With HSE06@PBE, we obtain for tetragonal ZrAl<sub>2</sub>BaO<sub>6</sub> [P4/mmm] a theoretical band gap of 3.6 eV. Calculations on cubic Co<sub>4</sub>MgCa [F-43m] (+1.5% uniaxial strain along [001], other dimensions held) with r²SCAN+rVV10 yield a theoretical band gap of 0.0 eV.